{"formula": "Cr3Se8Sn2", "sg": "C2/m", "case": "for T = 300 K", "xc": "DFT-r2SCAN", "remark": "metallic, and in good metals electrons carry most of the heat; the lattice part leaves out scattering by electrons, so may be too high", "lattice thermal conductivity within one 100 nm grain (a) [W/(m K)]": 1.4, "lattice thermal conductivity within one 100 nm grain (b) [W/(m K)]": 2.0, "lattice thermal conductivity within one 100 nm grain (c) [W/(m K)]": 1.0}
{"formula": "Pt3S8Ta2", "sg": "Pbam", "case": "for T = 600 K", "xc": "DFT-r2SCAN", "lattice thermal conductivity within one 100 nm grain (a) [W/(m K)]": 1.1, "lattice thermal conductivity within one 100 nm grain (b) [W/(m K)]": 0.90, "lattice thermal conductivity within one 100 nm grain (c) [W/(m K)]": 12}
{"formula": "CaSO4", "sg": "P6222", "case": "at 300 K", "xc": "DFT-r2SCAN", "lattice thermal conductivity within one 100 nm grain (a) [W/(m K)]": 1.9, "lattice thermal conductivity within one 100 nm grain (b) [W/(m K)]": 1.9, "lattice thermal conductivity within one 100 nm grain (c) [W/(m K)]": 2.8}
{"formula": "perovskite NdO3Ti", "case": "for T = 300 K", "xc": "r²SCAN+U", "lattice thermal conductivity within one 100 nm grain (a) [W/(m K)]": 3.7, "lattice thermal conductivity within one 100 nm grain (b) [W/(m K)]": 4.3, "lattice thermal conductivity within one 100 nm grain (c) [W/(m K)]": 4.0}
{"formula": "Cr5CsSe8", "sg": "C2/m", "case": "for T = 600 K", "xc": "DFT-r2SCAN", "lattice thermal conductivity within one 100 nm grain (a) [W/(m K)]": 1.0, "lattice thermal conductivity within one 100 nm grain (b) [W/(m K)]": 2.5, "lattice thermal conductivity within one 100 nm grain (c) [W/(m K)]": 0.79}
{"formula": "FeMg30NiO32", "sg": "P4/mmm", "case": "for T = 600 K", "xc": "r²SCAN+U", "lattice thermal conductivity within one 100 nm grain (a) [W/(m K)]": 8.8, "lattice thermal conductivity within one 100 nm grain (b) [W/(m K)]": 8.8, "lattice thermal conductivity within one 100 nm grain (c) [W/(m K)]": 9.2}
{"formula": "X1-O5SiY2", "case": "for T = 600 K", "xc": "DFT-r2SCAN", "lattice thermal conductivity within one 100 nm grain (a) [W/(m K)]": 1.5, "lattice thermal conductivity within one 100 nm grain (b) [W/(m K)]": 1.8, "lattice thermal conductivity within one 100 nm grain (c) [W/(m K)]": 1.8}
{"formula": "Al2MgO4", "sg": "P3m1", "case": "for T = 600 K", "xc": "DFT-r2SCAN", "lattice thermal conductivity within one 100 nm grain (a) [W/(m K)]": 8.4, "lattice thermal conductivity within one 100 nm grain (b) [W/(m K)]": 8.4, "lattice thermal conductivity within one 100 nm grain (c) [W/(m K)]": 7.7}
{"formula": "CdPSbSn", "sg": "Cc", "case": "for T = 600 K", "xc": "r²SCAN+rVV10", "lattice thermal conductivity within one 100 nm grain (a) [W/(m K)]": 1.5, "lattice thermal conductivity within one 100 nm grain (b) [W/(m K)]": 1.5, "lattice thermal conductivity within one 100 nm grain (c) [W/(m K)]": 1.4}
{"formula": "AgCrS2Se2Sn", "sg": "Imm2", "case": "for T = 300 K", "xc": "DFT-r2SCAN", "lattice thermal conductivity within one 100 nm grain (a) [W/(m K)]": 1.4, "lattice thermal conductivity within one 100 nm grain (b) [W/(m K)]": 1.8, "lattice thermal conductivity within one 100 nm grain (c) [W/(m K)]": 1.3}
{"formula": "OS2Tb2", "sg": "P21/c", "case": "for T = 300 K", "xc": "DFT-r2SCAN", "lattice thermal conductivity within one 100 nm grain (a) [W/(m K)]": 2.2, "lattice thermal conductivity within one 100 nm grain (b) [W/(m K)]": 2.8, "lattice thermal conductivity within one 100 nm grain (c) [W/(m K)]": 2.5}
{"formula": "I3MgRb", "sg": "Pnma", "case": "for T = 300 K", "xc": "r²SCAN+rVV10", "lattice thermal conductivity within one 100 nm grain (a) [W/(m K)]": 0.47, "lattice thermal conductivity within one 100 nm grain (b) [W/(m K)]": 0.93, "lattice thermal conductivity within one 100 nm grain (c) [W/(m K)]": 0.37}
{"formula": "Ba4S5Sr", "sg": "Immm", "case": "for T = 300 K", "xc": "r²SCAN+rVV10", "lattice thermal conductivity within one 100 nm grain (a) [W/(m K)]": 3.0, "lattice thermal conductivity within one 100 nm grain (b) [W/(m K)]": 2.9, "lattice thermal conductivity within one 100 nm grain (c) [W/(m K)]": 2.1}
{"formula": "Cs3Sc2Cl9", "sg": "R-3c", "case": "at 300 K", "xc": "r²SCAN+rVV10", "lattice thermal conductivity within one 100 nm grain (a) [W/(m K)]": 0.51, "lattice thermal conductivity within one 100 nm grain (b) [W/(m K)]": 0.51, "lattice thermal conductivity within one 100 nm grain (c) [W/(m K)]": 0.60}
{"formula": "Ce3FeAlS7", "sg": "P63", "case": "at 300 K", "xc": "DFT-r2SCAN", "lattice thermal conductivity within one 100 nm grain (a) [W/(m K)]": 0.62, "lattice thermal conductivity within one 100 nm grain (b) [W/(m K)]": 0.62, "lattice thermal conductivity within one 100 nm grain (c) [W/(m K)]": 1.0}
{"formula": "K2O3Ti", "sg": "Cmcm", "case": "for T = 300 K", "xc": "DFT-r2SCAN", "lattice thermal conductivity within one 100 nm grain (a) [W/(m K)]": 1.1, "lattice thermal conductivity within one 100 nm grain (b) [W/(m K)]": 1.4, "lattice thermal conductivity within one 100 nm grain (c) [W/(m K)]": 4.3}
{"formula": "B2Er2Na2O10Te", "sg": "P21/c", "case": "for T = 300 K", "xc": "DFT-r2SCAN", "lattice thermal conductivity within one 100 nm grain (a) [W/(m K)]": 2.0, "lattice thermal conductivity within one 100 nm grain (b) [W/(m K)]": 2.4, "lattice thermal conductivity within one 100 nm grain (c) [W/(m K)]": 3.2}
{"formula": "3R-MoSSe", "case": "for T = 300 K", "xc": "r²SCAN+rVV10", "lattice thermal conductivity within one 100 nm grain (a) [W/(m K)]": 28, "lattice thermal conductivity within one 100 nm grain (b) [W/(m K)]": 28, "lattice thermal conductivity within one 100 nm grain (c) [W/(m K)]": 0.98}
{"formula": "post-perovskite CaO3Sn", "case": "for T = 300 K", "xc": "DFT-r2SCAN", "lattice thermal conductivity within one 100 nm grain (a) [W/(m K)]": 14, "lattice thermal conductivity within one 100 nm grain (b) [W/(m K)]": 4.7, "lattice thermal conductivity within one 100 nm grain (c) [W/(m K)]": 8.2}
{"formula": "GdMoO4Cl", "sg": "C2/m", "case": "at 300 K", "xc": "DFT-r2SCAN", "lattice thermal conductivity within one 100 nm grain (a) [W/(m K)]": 1.5, "lattice thermal conductivity within one 100 nm grain (b) [W/(m K)]": 1.4, "lattice thermal conductivity within one 100 nm grain (c) [W/(m K)]": 1.7}
{"formula": "O6Sc2Te", "sg": "P321", "case": "for T = 300 K", "xc": "DFT-r2SCAN", "lattice thermal conductivity within one 100 nm grain (a) [W/(m K)]": 4.1, "lattice thermal conductivity within one 100 nm grain (b) [W/(m K)]": 4.1, "lattice thermal conductivity within one 100 nm grain (c) [W/(m K)]": 4.9}
{"formula": "YScTeO6", "sg": "P-31c", "case": "at 300 K", "xc": "DFT-r2SCAN", "lattice thermal conductivity within one 100 nm grain (a) [W/(m K)]": 6.1, "lattice thermal conductivity within one 100 nm grain (b) [W/(m K)]": 6.1, "lattice thermal conductivity within one 100 nm grain (c) [W/(m K)]": 5.1}
{"formula": "HNa2O4P", "sg": "P21/c", "case": "for T = 300 K", "xc": "DFT-r2SCAN", "lattice thermal conductivity within one 100 nm grain (a) [W/(m K)]": 1.1, "lattice thermal conductivity within one 100 nm grain (b) [W/(m K)]": 1.9, "lattice thermal conductivity within one 100 nm grain (c) [W/(m K)]": 1.1}
{"formula": "CoCsHoSe3", "sg": "Cmcm", "case": "for T = 300 K", "xc": "r²SCAN+rVV10", "lattice thermal conductivity within one 100 nm grain (a) [W/(m K)]": 2.3, "lattice thermal conductivity within one 100 nm grain (b) [W/(m K)]": 0.53, "lattice thermal conductivity within one 100 nm grain (c) [W/(m K)]": 1.1}
{"formula": "BaF4Ni", "sg": "Cmc21", "case": "for T = 300 K", "xc": "r²SCAN+U", "lattice thermal conductivity within one 100 nm grain (a) [W/(m K)]": 1.5, "lattice thermal conductivity within one 100 nm grain (b) [W/(m K)]": 0.92, "lattice thermal conductivity within one 100 nm grain (c) [W/(m K)]": 1.2}
{"formula": "BaSr2In6O12", "sg": "P-6", "case": "at 600 K", "xc": "DFT-r2SCAN", "lattice thermal conductivity within one 100 nm grain (a) [W/(m K)]": 1.6, "lattice thermal conductivity within one 100 nm grain (b) [W/(m K)]": 1.6, "lattice thermal conductivity within one 100 nm grain (c) [W/(m K)]": 3.5}
{"formula": "B4O8Th", "sg": "C2/c", "case": "for T = 300 K", "xc": "DFT-r2SCAN", "lattice thermal conductivity within one 100 nm grain (a) [W/(m K)]": 5.3, "lattice thermal conductivity within one 100 nm grain (b) [W/(m K)]": 7.8, "lattice thermal conductivity within one 100 nm grain (c) [W/(m K)]": 8.0}
{"formula": "B2CoO6Sn", "sg": "R-3", "case": "for T = 300 K", "xc": "r²SCAN+U", "lattice thermal conductivity within one 100 nm grain (a) [W/(m K)]": 9.9, "lattice thermal conductivity within one 100 nm grain (b) [W/(m K)]": 9.9, "lattice thermal conductivity within one 100 nm grain (c) [W/(m K)]": 6.7}
{"formula": "O4SbSc", "sg": "P21/c", "case": "for T = 600 K", "xc": "DFT-r2SCAN", "lattice thermal conductivity within one 100 nm grain (a) [W/(m K)]": 6.6, "lattice thermal conductivity within one 100 nm grain (b) [W/(m K)]": 6.6, "lattice thermal conductivity within one 100 nm grain (c) [W/(m K)]": 7.6}
{"formula": "AsCuSSi", "sg": "R3m", "case": "for T = 300 K", "xc": "DFT-r2SCAN", "lattice thermal conductivity within one 100 nm grain (a) [W/(m K)]": 7.9, "lattice thermal conductivity within one 100 nm grain (b) [W/(m K)]": 7.9, "lattice thermal conductivity within one 100 nm grain (c) [W/(m K)]": 3.8}
{"formula": "As2Ni4Sb2Zr3", "sg": "I-42m", "case": "for T = 600 K", "xc": "DFT-r2SCAN", "lattice thermal conductivity within one 100 nm grain (a) [W/(m K)]": 2.7, "lattice thermal conductivity within one 100 nm grain (b) [W/(m K)]": 2.7, "lattice thermal conductivity within one 100 nm grain (c) [W/(m K)]": 2.5}
{"formula": "AgGaMg2Te4", "sg": "I-42m", "case": "for T = 300 K", "xc": "r²SCAN+rVV10", "lattice thermal conductivity within one 100 nm grain (a) [W/(m K)]": 1.5, "lattice thermal conductivity within one 100 nm grain (b) [W/(m K)]": 1.5, "lattice thermal conductivity within one 100 nm grain (c) [W/(m K)]": 1.3}